DFT results

The Te$_{\mathrm{As}}$-C$_{\mathrm{As}}$ complex in CuAu-I ordered In$_{0.5}$Ga$_{0.5}$As (P-4m2) (In and Ga in alternate (001) planes (the real alloy is mostly random), charge 0, Cs symmetry, atom: the defect's C, with 2 Ga and 2 In as neighbours) was studied in r2SCAN, where its single-atom (Einstein) wavenumber (stiffest axis, with all other atoms held) equals 556 cm-1, its single-atom (Einstein) wavenumber (middle axis, with all other atoms held) equals 527 cm-1 and its single-atom (Einstein) wavenumber (softest axis, with all other atoms held) equals 505 cm-1.
the aqueous cleavage of the Ge-Ge bond of GeH(GeH$_3$)$_2$-GeH$_3$ (a cluster model of germanium) by acid hydrolysis with H$_3$O⁺ (3 further explicit waters, etchant at 1 mol/L, dissociative path) was studied in r²SCAN-D4/SMD//B3LYP-D4 (remark: this method missed its lab check), where its Gibbs energy of the reactant complex relative to the separated reactants (25 °C) equals 32.3 kJ/mol, its Gibbs energy of the first transition state relative to the separated reactants (Ge-Ge breaks and H transfer, 25 °C) equals 182.2 kJ/mol, its Gibbs energy of the intermediate relative to the separated reactants (with the bond broken and nothing in its place, 25 °C) equals 141.8 kJ/mol and its Gibbs energy of the product complex relative to the separated reactants (25 °C) equals 56.5 kJ/mol.
Within optB86b-vdW, the SnSSe/HfSe$_2$ heterobilayer (SnSSe on top, ordered S-Sn-Se from the bottom) at the midpoint between the AbC AcB and AbC BaC stackings (sites lettered from the bottom, anions in capitals, strained to a common lattice) (remark: not checked against measurements; rough, as the gap is nearly or fully closed) is found to have an electrostatic potential step (vacuum above minus below) of 268.2 mV.
A Ga atom (neighbours O at 1.92, 2.00, 2.02 and 2.04 Å; H at 1.60 Å; nearest metal Ga at 2.91 Å; 1.6 Å from the defect) at an O vacancy holding one H (charge +1; as H on metal; the missing O was bonded to 1 In and 2 Ga; nearest metals Ga at 2.1 Å, In at 2.5 Å, Ga at 2.6 Å, Ga at 3.2 Å and Ga at 3.4 Å) in non-crystalline In–Ga–Zn oxide with [In]:[Ga]:[Zn] = 1:4:1 was studied in HSE06 ΔSCF on r²SCAN geometries (remark: not checked against measurements; a learned potential made the glass; without the cell's charged background, about 0.2 eV higher per unit of positive charge), where its core-level Ga 2p binding-energy shift (relative to its element's mean in the defect-free film) equals -0.11 eV.